First-principles data

trigonal RuIr$_2$ intermetallic [#164] by DFT-r2SCAN => absolute value of the nuclear quadrupole coupling constant of iridium 28.0 MHz, frequency of the uppermost Ir NQR line 14.0 MHz
hexagonal lanthanum sulfide LaS [#194] by r2SCAN+rVV10 => absolute value of the nuclear quadrupole coupling constant of sulfur 1.83 MHz, frequency of the uppermost S NQR line 0.916 MHz